DFT results

PET-OMat-S (machine-learned potential) predicts that a neutral U vacancy (V_U) in USn₃ [P4/mmm] (32-atom cell, U-rich growth conditions) has a defect formation enthalpy ΔH_f of 0.94 eV.

DFT-LDA gives neutral Zn on the Ir site (Zn_Ir) in IrPdZnSn [I4̄m2] (32-atom supercell, elemental reference states) (remark: doubtful: it includes the strain energy of another functional's geometry) a defect formation enthalpy ΔH_f of 0.91 eV.